* gaseous SiFI3, name: fluorotriiodosilane: ωB97M-V//ωB97X-D3(BJ) change in the cation's energy on relaxing from the neutral's geometry -0.40 eV, change in the anion's energy on relaxing from the neutral's geometry -1.14 eV
* α-CaF$_2$, Li substitutional on Ca (Li$_{Ca}$): DFT-HSE06 (remark: not checked against measurements) zero phonon line (electron capture at charge 0) 8.05 eV, relaxation energy (electron capture at charge 0) 3.77 eV, mean phonon energy (electron capture at charge 0) 57 meV, lower bound on the Huang Rhys factor (electron capture at charge 0) 66.0, classical barrier to nonradiative capture (electron capture at charge 0) 1.21 eV, emission peak if radiative (electron capture at charge 0) 4.28 eV
* the gas-phase ion-pair formation e⁻ + SnMeCl → SnCl⁺ + CH3⁻ + e⁻: B2GP-PLYP-D3(BJ)//ωB97X-D3(BJ) (remark: not checked against measurements) thermochemical threshold energy at 0 K 9.50 eV
* dissociative (e,2e) reaction of gas-phase HSO$_2$ leading to neutral SO$_2$ and the H⁺ ion: r2SCAN-D4//ωB97X-D3(BJ) (remark: not checked against measurements) thermochemical threshold energy at 0 K 14.62 eV
* gaseous Ir(CO)(N2)⁺, triplet, cation of: carbonyl(dinitrogen)iridium: ωB97X-D3(BJ) zero-point energy 0.451 eV, lowest harmonic wavenumber 82 cm-1, highest harmonic wavenumber 2495 cm-1
* clean (0001) surface of ruthenium, tetrakis(dimethylamido)hafnium adsorbed on a full inhibitor layer of methanethiol (bound by MeSH → CH3S* + ½ H2; 6.3 per nm²), lateral cell area: 1.57 nm²: r2SCAN+rVV10 shortest distance from the molecule's Hf to an inhibitor's H 3.46 Å, height of the precursor's Hf above the undisturbed layer's top heavy atom 3.9 Å, net Bader charge of the adsorbed molecule 0.01 e
* 4H-SiC, complex of a H interstitial and a B substitutional on Si (H$_{i}$–B$_{Si}$), 4H polytype, charge 0, on the Si site with 4 C at 1.89 to 1.90 Å, atom: B with 3 C at 1.65 Å, part of the defect: HSE06 ΔSCF on r2SCAN geometries (remark: such values missed their lab check, which had only other elements) core-level B 1s binding-energy shift (relative to B on Si's site at charge -1) 1.18 eV
* dissociation of adsorbed CH$_3$Br into adsorbed CH$_3$ and Br on Mo(321): optB88-vdW//rev-vdW-DF2 (remark: not checked against measurements) reaction energy (each species adsorbed separately) -2.64 eV
* LaGa$_2$ [P6/mmm, #191], r²SCAN geometry: r2SCAN + Boltzmann transport with a constant mean free path (remark: not checked against measurements; the lattice has imaginary phonons at 295 K in one or more functionals) transverse orbital magnetoresistance Δρ/ρ (averaged over three axes, with field times mean free path at 100 T nm) 0.66 %, transverse orbital magnetoresistance Δρ/ρ (averaged over three axes, with field times mean free path at 1000 T nm) 25 %, longitudinal orbital magnetoresistance Δρ/ρ (averaged over three axes, with field times mean free path at 100 T nm) 0.22 %, longitudinal orbital magnetoresistance Δρ/ρ (averaged over three axes, with field times mean free path at 1000 T nm) 12 %
* gas-phase dissociation Ir(NMe2)3⁻ → Ir(NMe2)2 + NMe2⁻: ωB97M-V//ωB97X-D3(BJ) (remark: not checked against measurements) dissociation energy at 0 K 2.48 eV
* amorphous InGaZnO4 of low density (5.24 g/cm³), O atom (bonded to 2 In and 2 Zn at 1.94 to 2.41 Å), defect-free, quenched sample 4: LAK on r2SCAN geometries (remark: such values missed their lab check; a learned potential made the glass) quadrupole coupling C_Q of ¹⁷O 2.43 MHz
* reaction SeS$_2$(g) + e⁻ → SeS(g) + S⁻(g): PBE0-D3(BJ)//ωB97X-D3(BJ) (remark: not checked against measurements) thermochemical threshold energy at 0 K 0.34 eV
* the gas-phase ion-pair formation e⁻ + AlH(SH) → Al(SH)⁺ + H⁻ + e⁻: r2SCAN-D4//ωB97X-D3(BJ) (remark: not checked against measurements) thermochemical threshold energy at 0 K 9.68 eV
* B1-phase AlN with Ca occupying 33.3% and Ta occupying 16.7% of cation sites, zero stress, one Al$_{24}$Ca$_{16}$Ta$_8$N$_{48}$ special quasirandom structure (SQS): r2SCAN+rVV10 mean Bader charge of Al 2.48 e, mean Bader charge of Ta 2.56 e, mean Bader charge of Ca 1.43 e, mean Bader charge of N -2.14 e
* hydroxylated (001)-oriented monoclinic HfO$_2$ with 7.6 bridging OH nm⁻², plus 1.9 adsorbed HF nm⁻², lateral cell area of 1.05 nm²: r2SCAN+rVV10 (remark: from a provisional projection) mean F-Hf ICOHP (added F bonded to 1 Hf) -5.83 eV, mean F-Hf bond order ICOBI (added F bonded to 1 Hf) 0.65
* gaseous BH2I⁺, doublet, cation of: iodoborane: ωB97X-D3(BJ) B-H distance (center to ligand) 1.186 Å, B-I distance 2.128 Å, H-B-H angle 132 degrees, H-B-I angle 114 degrees
* gas-phase dissociative electron attachment e⁻ + Y(vinyl)Cl2 → YCl2⁻ + C2H3: PBE0-D3(BJ)//ωB97X-D3(BJ) (remark: not checked against measurements) thermochemical threshold energy at 0 K 2.04 eV
* α-quartz SiO$_2$ [P3$_2$21, #154], Ag interstitial (Ag$_{i}$), charge 0, spin 1/2, about C2 symmetry, nucleus: Ag with 4 O at 2.36 to 2.58 Å and 1 Si at 2.46 Å, part of the defect and with the most spin: r2SCAN on HSE06 geometries (remark: this charge is never the stable one) net spin on the atom (in its Voronoi cell) 0.345 electrons
* SiF adsorbate layer on the mixed Si–Ti termination of C54 TiSi$_2$(131) (axis convention a < b < c), simulation cell of 1.11 nm² in the surface plane: r2SCAN+rVV10//rev-vdW-DF2 (remark: not checked against measurements; at best metastable in rev-vdW-DF2) mean formation energy per adsorbate (0.9 per nm², against HF(g), SiH4(g) and H2(g)) -2.06 eV
* cyclo[CCH$_2$CH$_2$CHCCH$_2$CH$_2$CH](ads) + O(ads) → cyclo[CCH$_2$CH$_2$CHCCHCH$_2$CH](ads) + OH(ads) on Ir(111): optB88-vdW//rev-vdW-DF2 (remark: not checked against measurements) reaction energy (each species adsorbed separately) -0.08 eV
* c-BN, W substitutional on B (W$_{B}$), defect charge +1, spin moment 2 μ$_B$, phonon-electron scattering not included: HSE06 (partly with r2SCAN force constants) + T-matrix and Boltzmann transport (remark: the same calculation in r2SCAN missed its lab check on dopants that give free carriers; the defect's scattering is probably a little low; leaves out scattering by the defect's spin or reorientation; from a small supercell, whose images affect the defect strongly) lattice thermal conductivity at 300 K (1e17 defects/cm³) 900 W/(m K), lattice thermal conductivity at 300 K (1e18 defects/cm³) 861 W/(m K), lattice thermal conductivity at 300 K (1e19 defects/cm³) 688 W/(m K), lattice thermal conductivity at 300 K (1e20 defects/cm³) 300 W/(m K), lattice thermal conductivity at 300 K (1e21 defects/cm³) 61.7 W/(m K)
* layer of NH$_2$ adsorbed on the silicon-terminated (210) face of HfSi (indexed with b < c < a), simulation cell of 1.07 nm² in the surface plane: r2SCAN+rVV10//rev-vdW-DF2 (remark: not checked against measurements; lies above a mixture of thinner and denser layers in rev-vdW-DF2) mean formation energy per adsorbate (14.0 per nm², against NH3(g) and H2(g)) -0.18 eV
* the aqueous cleavage of the Ge-Ge bond of GeH(GeH3)(OH)-GeH3 (a cluster model of germanium) by OH⁻, 3 further explicit waters, etchant at 1 mol/L, associative path: ωB97M-V/C-PCM//B3LYP-D4 (remark: this method missed its lab check; ωB97M-V's barriers for Ge and SiGe are far above those from measured etch rates) Gibbs energy barrier at 25 °C (largest rise from the reactants or any minimum reached first) 70.1 kJ/mol, log10 of the Eyring rate per bond in s⁻¹ (25 °C, 1 mol/L of etchant) 0.5
* CO2 adsorbed on Co(0001): RPBE//rev-vdW-DF2 (remark: the same calculation in rev-vdW-DF2 missed its lab check) adsorption energy (negative if bound) 0.07 eV, formation energy (against H2O(g), CH4(g) and H2(g)) 2.09 eV
* gas-phase dissociative ionization e⁻ + Zr(NMe2)4 → Zr(NMe2)3 + NMe2⁺ + 2 e⁻: ωB97M-V//ωB97X-D3(BJ) (remark: not checked against measurements; a ground state's spin is unsure; the ion is taken intact, though it has a lower isomer) thermochemical threshold energy at 0 K 12.61 eV
* As_2O≡Ga• defect near the interface of Al$_2$O$_3$ on cation-ended In$_{0.5}$Ga$_{0.5}$As(001), 0.5 Å into the In0.5Ga0.5As from interface 1, the upper cation-terminated (001) face of In0.5Ga0.5As against Al2O3, total charge -1, reaction: Ga-H + H in a bond of the channel → bare Ga + H2: DFT-r2SCAN (remark: one path at one site in one model; the bonds that change differ from those named; not checked against measurements) energy of the initial state relative to the neutral dangling bond alone, H2 in the gas and an electron at the conduction edge of In0.5Ga0.5As 0.41 eV, energy of the transition state relative to the neutral dangling bond alone, H2 in the gas and an electron at the conduction edge of In0.5Ga0.5As 0.79 eV, energy of the final state relative to the neutral dangling bond alone, H2 in the gas and an electron at the conduction edge of In0.5Ga0.5As 0.52 eV
* Si-Cl bond cleavage in Si(SiH$_3$)$_3$-Cl (cluster model of halogen-etched Si) by aqueous HF$_2$⁻, 3 additional explicit water molecules, 1 M etchant, direct pathway without adduct formation: PBE0-D3(BJ)/SMD//B3LYP-D4 (remark: this method missed its lab check; the change with temperature is unreliable; rough, as its top isn't a saddle) log10 of the Eyring rate per bond in s⁻¹ (80 °C, 1 mol/L of etchant) 2.5
* dissociative attachment process e + NiOI → I + NiO⁻ in the gas phase: r2SCAN-D4//ωB97X-D3(BJ) (remark: not checked against measurements; a ground state's spin is unsure) thermochemical threshold energy at 0 K 1.08 eV
* conversion of [Hf(OH)$_6$]²⁻ and H$_2$O$_2$ to [Hf(O$_2$)(OH)$_4$(H$_2$O)]²⁻ and H$_2$O in the aqueous phase, ligand, in any protonation state: peroxide: r2SCAN-D4/SMD//B3LYP-D4 with no outer waters (remark: not checked against measurements, and ωB97M-V/SMD's mean absolute error on binding constants is 8.1 log units) log10 of the equilibrium constant at 25 °C 4.7
* reaction Al(C2H5)(Cp)* → Al(Cp)* + C2H5* on Al-terminated θ-CuAl2(001): harmonic transition-state theory on r2SCAN+rVV10//rev-vdW-DF2 (remark: the same calculation in rev-vdW-DF2 missed its lab check on barriers; a bond is so stretched that an adsorbate may be little more than its pieces; the path may not begin at the reactant's pose) log10 of the forward rate constant in s⁻¹ (200 °C) 8.8, log10 of the forward rate constant in s⁻¹ (300 °C) 9.4, log10 of the forward rate constant in s⁻¹ (400 °C) 9.8
* single germanium solute atom on a substitutional site 4.5 Å below the (111) surface of palladium: rev-vdW-DF2 height of Ge above the clean surface's top atoms -4.50 Å, displacement of Ge from the lattice site 0.01 Å, distance from Ge to the nearest Pd 2.71 Å, Bader charge of Ge 0.57 e, largest displacement of a host atom 0.04 Å
* non-crystalline In–Ga–Zn oxide with [In]:[Ga]:[Zn] = 10:1:1, In atom (neighbours O at 2.04, 2.05, 2.09 and 2.24 Å; nearest metal Zn at 2.98 Å; 2.43 Å from the defect) at an O vacancy (charge +1; the missing O was bonded to 4 In; nearest metals In at 2.2 Å, In at 2.3 Å, In at 2.4 Å and In at 2.7 Å): HSE06 on r2SCAN geometries (remark: not checked against measurements; a learned potential made the glass; it may ionize in a larger cell; this method's Ga and In couplings were 30 to 70% too small in two measured radicals; the isotropic part lacks core polarization; this form is never the stable one in HSE06) isotropic ¹¹⁵In hyperfine coupling 275 MHz, principal ¹¹⁵In hyperfine value (smallest in size) 273 MHz, principal ¹¹⁵In hyperfine value (middle in size) 275 MHz, principal ¹¹⁵In hyperfine value (largest in size) 278 MHz